DFT results

* In7Cs2Sb [#115]: r2SCAN+rVV10 bulk modulus B 31 GPa
* Ba3AsP2 [P-62m]: strained cells' levels (r2SCAN, without spin-orbit coupling) deformation potential constant E1 for electrons 3.1 eV
* Sc4Sb3Te [Pm-3m]: r2SCAN+rVV10 modulus of rigidity (G) 45 GPa, Young's modulus E 111 GPa
* stannite HgCu2GeTe4, temperature: 900, bands: hse06, doping: 19: Boltzmann transport at a constant relaxation time (r2SCAN's bands fitted to HSE06's, with spin-orbit coupling) p-type Seebeck coefficient S (10¹⁹ cm⁻³, 900 K, CRTA) 54 μV/K, conductivity mass of holes (p = 10¹⁹ cm⁻³, T = 900 K) 0.48 m₀, Nv*K* for 10¹⁹ holes/cm³ at T = 900 K 1.7, maximum p-type power factor at 900 K (τ = 10 fs) 34.3 μW/(cm K²), p-type PF_max (best axis, 900 K, τ = 10 fs) 34.4 μW/(cm K²), ratio of the maximum p-type power factor along the best axis to the worst-axis power factor at the same carrier concentration and 900 K 1.0
* CdCu2SiS4 [#121]: r²SCAN (remark: without LO-TO splitting) highest optical phonon frequency at Γ 507 cm^-1
* PbGe3Se4 [#6]: r2SCAN+rVV10 net magnetization 0.00 Bohr magnetons per atom
* Cu3Ba3Si2 [#166]: rev-vdW-DF2 heat of formation -0.30 eV per atom
* RhNiScSi3 [#139]: r²SCAN modulus of rigidity (G) 91 GPa, Young's modulus E 229 GPa
* CeCa2O4 [#55]: TASK excess of the minimum direct energy gap over Eg (DFT, TASK functional) 0.04 eV
* LaPd2In [P63/mmc]: r²SCAN heat of formation -0.85 eV per atom
* AlAgSiTe4 [#82]: DD-RSH-CAM with spin-orbit coupling calculated lowest direct band-to-band transition energy minus band gap in DD-RSH-CAM 0.59 eV
* Cu2RhZr [#139], (1 1 2) slab: r2SCAN+rVV10 E_vac − EF 4.54 eV
* Be2MgTe3 [#9]: Boltzmann equation in r2SCAN coherence fraction κC/(κP + κC) at 300 K from r2SCAN BTE calculations 0.77 %, r2SCAN Boltzmann-transport lattice thermal conductivity anisotropy (highest/lowest direction) at 300 K 1.08, r2SCAN phonon thermal conductivity κph in the direction of poorest heat conduction at 300 K 14.65 W/(m·K), mean relative spectral width of the phonon modes at 300 K from Boltzmann transport theory at the r²SCAN level 0.57 %, average lattice thermal conductivity at 300 K from the Boltzmann transport equation with r2SCAN 15.30 W/(m·K)
* Ta3SBr7 [#8]: HSE calculated band gap 1.58 eV
* Fe4Ir [I4/m]: GGA-PBEsol mean current spin polarization ⟨P⟩ (e-ph scattering only) 47 %, largest phonon-limited transport spin polarisation along any direction 48 %, magnitude of the mean spin polarization P of the phonon-limited conductivity 47 %, electrical resistivity due to phonon scattering at 300 K along the least resistive direction 14.31 uOhm cm
* LiMn2Al8 [Cm]: r²SCAN heat of formation -0.16 eV per atom